Mn$_{3}$Ta$_{2}$Se$_{8}$ [No. 55] was studied in r2SCAN, where its tantalum electric field gradient (V$_{zz}$) equals -12.5 ×10²¹ V/m², its EFG asymmetry parameter η at the Ta site equals 0.07, its magnitude of C$_{Q}$(Ta) equals 957 MHz and its highest nuclear quadrupole resonance frequency of tantalum equals 205 MHz. Within r²SCAN+rVV10, PdC10N2H10Cl4 [C2/m] is found to have an E$_{hull}$ of 180 meV/atom, a crystal binding energy relative to isolated atoms of 4.68 eV/atom and a crystal density of 2.22 g cm⁻³. ZnAu$_{2}$O$_{4}$ [No. 141] was studied in r2SCAN, where its ⟨V$_{Bader}$⟩(Zn) equals 11.4 Å^3, its ⟨V$_{Bader}$⟩(Au) equals 17.0 Å^3 and its ⟨V$_{Bader}$⟩(O) equals 13.4 Å^3. Within r²SCAN+U, MnPtO$_{4}$ [No. 14] is found to have an elastic modulus c$_{44}$ of 161 GPa, an elastic modulus c$_{55}$ of 118 GPa, an elastic modulus c$_{66}$ of 206 GPa, an elastic modulus c$_{15}$ of 40.9 GPa, an elastic modulus c$_{25}$ of -16.2 GPa and an elastic modulus c$_{35}$ of 48.9 GPa. MnPo$_{2}$O$_{6}$ [No. 14] was studied in r²SCAN+U, where its effective mass of electrons along the crystallographic b axis equals 0.99 mₑ, its electron effective mass m$_{e}$* at 2° from a equals 1.2 mₑ and its electron effective mass m$_{e}$* at 2° from the (001) normal equals 1.4 mₑ. Sc$_{3}$NiAu$_{2}$Zn$_{3}$ [No. 189] was studied in r2SCAN, where its lightness (L*) equals 81, its a* equals 0.00, its b* value equals 5 and its chroma C* equals 5. Within r²SCAN+rVV10, barium thiosilicate [No. 40] is found to have an elastic modulus c$_{11}$ of 55.9 GPa, an elastic modulus c$_{12}$ of 24.0 GPa, an elastic modulus c$_{13}$ of 31.2 GPa, an elastic modulus c$_{22}$ of 50.3 GPa, an elastic modulus c$_{23}$ of 25.5 GPa and an elastic modulus c$_{33}$ of 70.6 GPa. Within r2SCAN, the 121Sb Mössbauer resonance in LiBa$_{3}$SbO$_{6}$ [No. 167] is found to have a Sb isomer shift δ (vs. InSb) of 7.61 mm/s, a Sb quadrupole interaction eQV_zz of 0.41 mm/s, an antimony electric field gradient (V$_{zz}$) of -0.93 ×10²¹ V/m² and an EFG asymmetry parameter η at the Sb site of 0.00.